- SnGaNi6 (space group P-6m2), neutral Va_Ni (site 2 of 2), 24-atom supercell, elemental reference states: PBE ΔEf 0.91 eV
- MoWS2Se2 (space group P3m1), neutral Va_S (site 4 of 4), 36-atom supercell, elemental reference states: PBE (remark: doubtful: it includes the strain energy of another functional's geometry) ΔEf 3.11 eV
- ordered Mg0.8Cd0.2Se (space group Cm), neutral Va_Mg (site 3 of 4), 30-atom supercell, elemental reference states: r²SCAN ΔEf 5.73 eV
- MoSeTe (space group P6_3mc), neutral Mo_Te, 24-atom supercell, elemental reference states: rev-vdW-DF2 ΔEf 4.17 eV
- Nb2Cr2CN (space group P21/m), neutral H interstitial, 24-atom cell, from the pure elements: r2SCAN+rVV10 (remark: doubtful: it includes the strain energy of another functional's geometry) ΔEf 0.07 eV
- molybdenum mononitride (MoN) (space group P6_3/mmc), neutral O_i, 32-site supercell, μ_N at the N-rich limit: PBEsol ΔEf 3.23 eV
- Ta3W4 (space group R3), neutral W vacancy (site 2 of 2), 35-atom cell, W-rich: r²SCAN ΔEf 4.17 eV
- HfZrO4 (space group I41/a), neutral Zr interstitial, 24-atom cell, from the pure elements: PBEsol ΔEf 2.92 eV
- AgLiKI3 (space group Pmm2), neutral K_Ag, 24-atom supercell, elemental reference states: r²SCAN (remark: doubtful: it includes the strain energy of another functional's geometry) ΔEf -1.92 eV
- B1 cadmium monoxide, neutral Cu_i, 32-site supercell, μ_O at the O-rich limit: SevenNet-l3i5 (machine-learned potential) ΔEf 2.77 eV
- ordered Si2.5Ge0.5N4 (space group Pm), neutral Va_Si (site 5 of 5), 28-atom supercell, elemental reference states: PET-OMat-S (machine-learned potential) ΔEf 11.11 eV
- GeSi4C4Sn (space group P3m1), neutral Va_C (site 3 of 4), 30-atom supercell, elemental reference states: LDA (remark: doubtful: it includes the strain energy of another functional's geometry) ΔEf 2.49 eV
- ordered Al0.75In0.25N (space group P-43m), neutral Al_In, 32-atom supercell, elemental reference states: LDA (remark: doubtful: it includes the strain energy of another functional's geometry) ΔEf -3.15 eV
- ordered Sn0.125Ge0.75Si0.125 (space group P3m1), neutral Va_Ge (site 2 of 6), 32-atom supercell, elemental reference states: LDA (remark: doubtful: it includes the strain energy of another functional's geometry) ΔEf 2.28 eV
- cubic BaZrO3 (space group Pm-3m), neutral Zr-on-Ba antisite, 40-atom cell, from the pure elements: PET-OMat-S+D3(BJ) (machine-learned potential) ΔEf 3.39 eV
- NbHfCN (space group P-6m2), neutral Va_N, 32-atom supercell, elemental reference states: PET-OMat-S (machine-learned potential) ΔEf 2.45 eV